First-principles data

[r2SCAN+rVV10] Ba₃MgO in Pm3̄m, No. 221, (100)-oriented surface, terminated by Ba₂O over BaMg and, on the other side, terminated by BaMg over Ba₂O: mean specific surface energy = 0.48 J m-2, mean direction-averaged surface stress (tensile positive) = 0.7 N/m
[r2SCAN] YNi₄B in P6/mmm, No. 191, (101̄0)-oriented surface, terminated by Y₂Ni₂ over NiB and, on the other side, terminated by NiB over 4 Ni: mean specific surface energy = 2.18 J m-2, mean direction-averaged surface stress (tensile positive) = 1.6 N/m